First-principles data

| formula | space group | system | method | remark | surface energy [J/m2] |
|---|---|---|---|---|---|
| ordered Nb2CSi0.5Ge0.5 | P-6m2, hexagonal | (11-20) surface, 8.0 Å thick | r²SCAN+D3(BJ) | - | 2.86 |
| Br4CaRb2 | C2/m, monoclinic | (100) surface, 12.2 Å thick | r²SCAN | - | 0.16 |
| NbNi4P2 | P42/mnm, tetragonal | (001) surface, 7.0 Å thick | MACE-MPA-0 (machine-learned potential) | - | 2.05 |
| Ag5BiPd6 | Cmmm, orthorhombic | (010) surface, 18.7 Å thick | PET-OMat-S (machine-learned potential) | - | 1.11 |
| Ti2Rh4Ni2B | I4/mmm | (101) surface, 13.2 Å film | PET-OMat-S (machine-learned potential) | - | 2.00 |
| InIrO4 | I41md, tetragonal | (110) surface, 7.0 Å thick | r²SCAN | - | 1.37 |
| As2HfNi7 | I4/mmm, tetragonal | (100) surface, 3.7 Å thick | HSE | doubtful: it includes the strain energy of another functional's geometry | 1.61 |
| Pt7Ti | I4/mmm, tetragonal | (100) surface, 3.9 Å thick | MEAM (force field) | - | 2.53 |
| Rh3Ru | P63/mmc, hexagonal | (0001) surface, 6.5 Å thick | r²SCAN+SOC | - | 2.41 |
| Co4NiIn5 | P4/mmm | (110) surface, 4.4 Å film | GGA-PBEsol | - | 1.20 |
| CoIrTi6 | I4/mmm, tetragonal | (100) surface, 6.4 Å thick | r²SCAN | doubtful | 2.02 |
| Ba2Cu6P3 | P-62m | (10-10) surface, 20.0 Å film | BEEF-vdW | doubtful: it includes the strain energy of another functional's geometry | 0.66 |
| PdSSn | Pca21, orthorhombic | (010) surface, 18.3 Å thick | GGA-PBEsol | - | 1.07 |
| Ti2Ru | Cmcm | (010) surface, 13.2 Å film | r²SCAN | - | 2.56 |
| Al4ScY5 | P4/mmm, tetragonal | (110) surface, 10.1 Å thick | GGA-PBEsol | - | 1.22 |
| AgAlCo2 | P-6m2, hexagonal | (11-20) surface, 5.3 Å thick | r²SCAN+rVV10 | doubtful: it includes the strain energy of another functional's geometry | 1.72 |
| ordered Rb0.5K0.5BiO2 | C2, monoclinic | (100) surface, 6.5 Å thick | SevenNet-0 (machine-learned potential) | - | 0.35 |
| CaF4H2 | Fddd, orthorhombic | (010) surface, 7.5 Å thick | PET-MAD-S 1.6 (machine-learned potential) | - | 0.50 |
| As3Ca2Pd6 | P-62m, hexagonal | (10-10) surface, 6.3 Å thick | r²SCAN | - | 1.00 |
| CaFeMnSi2 | I-4m2, tetragonal | (100) surface, 7.7 Å thick | r²SCAN | - | 1.56 |
| Ga2Sn2Bi | P4/mbm | (100) surface, 12.8 Å film | MS1 | doubtful: it includes the strain energy of another functional's geometry | 0.36 |
| Co4Ge6Mg | I-42m, tetragonal | (001) surface, 4.3 Å thick | vdW-DF3-opt2 | doubtful: it includes the strain energy of another functional's geometry | 1.66 |
| C2HfS2Sc3 | P3m1, trigonal | (11-20) surface, 5.1 Å thick | GGA-PBEsol | - | 2.19 |
| BaCl4Pb | P4/mmm, tetragonal | (101) surface, 8.2 Å thick | HSE | - | 0.15 |